Ba3Ag8Ga3 (P-1), neutral missing Ag atom (next to 4 Ag, 5 Ba and 1 Ga), supercell size: 28 atoms, reference: pure elements | PET-OMat-S (machine-learned potential) | formation enthalpy: 0.41 eV
RuAuZn2 (P4/mmm), neutral Au antisite on the Zn site, supercell size: 32 atoms, reference: pure elements | r2SCAN+SOC (remark: doubtful: it includes the strain energy of another functional's geometry) | formation enthalpy: 1.38 eV
In3PAs2(100) surface (I-4m2), 6.4-Å-thick slab | PBEsol | electron affinity χ: 4.62 eV
SiN2 (Pa-3), Mo substituting for Si, 1 in 16 | r²SCAN | substitutional energy: 5.07 eV
Nb5Cu4Si4 (I4/m), Ag on the Cu site, site fraction 1/12 | SOGGA11 (remark: doubtful: it includes the strain energy of another functional's geometry) | substitutional energy: 0.76 eV
LaPdNiSb2 (P4/nmm), neutral Sb-on-Pd antisite, 30-atom cell, from the pure elements | MACE-MPA-0 (machine-learned potential) | formation enthalpy: 2.25 eV
YScCu2 (P4/mmm), (110) surface, 9.4 Å film | PBEsol | computed band gap Eg: 0.00 eV
LiGdO2(100) surface (Pnma), 11.3-Å-thick slab | PBEsol | highest spin magnetic moment among all atomic sites: 6.774 μB
Ti2Ir2NiCuAl2 (P-4m2), neutral Ir-on-Ti antisite, 32-atom cell, from the pure elements | PET-OMat-S (machine-learned potential) | formation enthalpy: 1.61 eV
Mg2Co3Ga(10-10) surface (P6_3/mmc), 12.6-Å-thick slab | PBEsol | surface energy σ: 1.84 J/m²
IrNiCu4(101) surface (P4/mmm), 10.1-Å-thick slab | BEEF-vdW | DOS within ~0.2 eV of EF: 0.846 states/eV per atom
MnFe2CuTe4 (P-42m) | PBEsol (remark: not the ground state) | mass density: 7.013 g/cm^3 | avg. NN distance rNN: 2.508 angstrom | lattice parameter a: 5.301 angstrom | unit-cell edge length c: 6.241 angstrom | average bond length from Cu to its 4 closest atoms: 2.518 angstrom | average bond length from Fe to its 4 closest atoms: 2.490 angstrom